Calculated properties

Compound & Symmetry & Case & Method & Remark & Result \\
\hline
Au1 Ni4 & C2/m & - & EAM (force field) & - & Voigt–Reuss–Hill shear modulus 49.00 GPa; Young's modulus (Voigt–Reuss–Hill average) 132.1 GPa; Poisson's ratio (Voigt–Reuss–Hill average) 0.348; polycrystalline P-wave velocity 4.219 km s⁻¹; vt (polycrystal) 2.038 km s⁻¹; ΘD (elastic) 296.6 K \\
(010) Hf1 Ni2 Ti1 surface & P2_1/m & t_film = 5.9 Å & HSE06 & - & vacuum work function 4.0 eV \\
Mg2 S8 Sc1 Ti3 & R-3m & N_S (next to 1 Mg and 3 Ti), 1 out of 16 & PBEsol & doubtful: the average over energy may be far from the value at the Fermi level itself, and can even change the other way & density of states within about 0.4 eV of the Fermi energy 0.577 states/eV per atom \\
corundum-type Ti2O3 & R-3c & Re_Ti, 1 out of 16 & MS0 & doubtful: it includes the strain energy of another functional's geometry & substitution energy E_sub 6.0 eV \\